Computed values

Q: What does ωB97M-V/C-PCM//B3LYP-D4 give for the reaction [In(OH)3–NH2]⁻(aq) + HF2⁻(aq) (In–N cleavage, cluster model of InN in base) (3 extra explicit H2O, [etchant] = 1 M, incoming ligand coordinates to the metal first) (remark: this method missed its lab check; continuum solvation is poor at so high a charge; includes the metal's uptake of water; the metal may hold too few waters)?
A: The Gibbs energy change ΔG for forming the prereaction complex from the separated reactants at 25 °C is -41.4 kJ mol⁻¹, the Gibbs energy of activation Δ‡G for TS1 measured from the isolated reactants (formation of the In-F bond, 25 °C) is -19.4 kJ mol⁻¹, the Gibbs free energy at 25 °C of intermediate Int1 (after the metal binds a new ligand other than water, before bond cleavage) referenced to the infinitely separated reactants is -57.8 kJ mol⁻¹, the ΔG(separated reactants → transition state 2) for forming the In–F bond at 25 °C is -49.8 kJ mol⁻¹, the free energy of intermediate 2, with the bond unbroken and a new non-aqua ligand on the metal centre, relative to the isolated reactants at 25 °C is -71.0 kJ mol⁻¹ and the ΔG(TS3, In–N cleavage) vs. separated reactants at 25 °C is -44.6 kJ mol⁻¹.

Q: What does r2SCAN-D4/SMD//B3LYP-D4 give for the aqueous cleavage of the Si-O bond of Si(CH3)2-O in the ring Si(CH3)2O(SiH2O)2 (a cluster model of a low-k organosilicate) by HF (3 extra explicit H2O, [etchant] = 1 M, associative pathway) (remark: this method missed its lab check)?
A: The Gibbs energy change ΔG for forming the prereaction complex from the separated reactants at 25 °C is 31.8 kJ mol⁻¹, the relative Gibbs energy of the intermediate adduct (25 °C, separated reactants taken as zero) is 84.4 kJ mol⁻¹ and the Gibbs free energy change from the separated reactants to the product complex at 25 °C is 1.8 kJ mol⁻¹.